| crystal | case | theory | remark | Rh-O distance in the transition state (breaking bond) [Å] | O-H distance in the transition state (forming bond) [Å] | magnitude of the transition state's imaginary frequency (rigid slab) [cm-1] | net Bader charge on the adsorbate in the transition state [e] | zero-point correction to the forward barrier [eV] |
|---|---|---|---|---|---|---|---|---|
| reaction Rh(acac)* + H* → Rh* + Hacac* on Rh(111) | Hacac: acetylacetone (enol), acac: acetylacetonate | rev-vdW-DF2 | the saddle is only one stage's, and another may be higher; DFT didn't follow the whole path | 2.03 | 1.41 | 1057 | 0.00 | -0.09 |